Simulation summary

## c-boron nitride, $\mathrm{B_{N}}$, charge +3, spin 1/2, about C1 symmetry
HSE results
remark: this charge is never the stable one
combined contribution of all boron atoms to the net spin magnetisation: 0.74 electrons
combined contribution of all nitrogen atoms to the net spin magnetisation: 0.26 electrons